DFT results

Q: What does SCAN+rVV10 give for YCo2Ni2Sn (Cmmm)?
A: The net magnetization is 0.66 μB/atom.

Q: What does TM give for α-bismuth iron oxide?
A: The net magnetization is 0.00 μB/atom.
Measurements on BiFeO3 (perovskite) find a saturation moment per atom of 0.01 μB (in a saturating field, 5 K, weak ferromagnetism of canted antiferromagnet, epitaxial film, SQUID magnetometry).

Task: estimate the Hartree-Fock result for FeC2N2S2 (No. 2).
Answer: net magnetization 0.00 μB/atom

Task: estimate the r2SCAN result for Rb2CuBr3Cl (Amm2) (remark: not the ground state).
Answer: net magnetization 0.14 μB/atom

Task: estimate the HSE06 result for MnPt5 (No. 65).
Answer: net magnetization 0.99 μB/atom

Task: estimate the PBEsol result for CeIrCoO6 (No. 149).
Answer: net magnetization 0.22 μB/atom

Task: estimate the r2SCAN+rVV10 result for Co5IrNi3 (No. 157).
Answer: net magnetization 1.34 μB/atom

Task: estimate the HSE06 result for NbIrTiAl (No. 216) (remark: not the ground state).
Answer: net magnetization 0.75 μB/atom

Task: estimate the HSE06 result for HfCo2In (No. 225).
Answer: net magnetization 0.78 μB/atom

Q: What does mBEEF give for FePtNi (No. 107)?
A: The net magnetization is 1.37 μB/atom.

Q: What does r2SCAN give for Ti3RhAl3Sn2 (No. 189) (with the lattice vectors of Sc3RhAl3Sn2)?
A: The net magnetization is 0.34 μB/atom.

Q: What does HSE06 give for BaMn2Sn2 (No. 139)?
A: The net magnetization is 0.00 μB/atom.